Compound  Symmetry  Theory  Atomic volume [A^3/atom]
SrY5Se6  C2/m  r2SCAN+rVV10  24
CMnNa2O7P  P21/m, no. 11  r2SCAN+U  13
Br4In2V  Pbam, no. 55  r2SCAN+U+rVV10  30
Y8CoIr2  C2/m  r²SCAN  28
AsBrCaSr  R3m, no. 160  r2SCAN+rVV10  30
C14H9IN4O2  P-1, no. 2  r2SCAN+rVV10  11
MnCo3Ge2  P-3m1  r²SCAN  12
I5K2Li3  C2/m, no. 12  r2SCAN+rVV10  34